First-principles data

With DFT (PBEsol), we obtain for the TiMo4 (0001) surface [R-3m] (4.5 Å slab) a density of states within about 0.2 eV of the Fermi level of 1.389 states/eV per atom.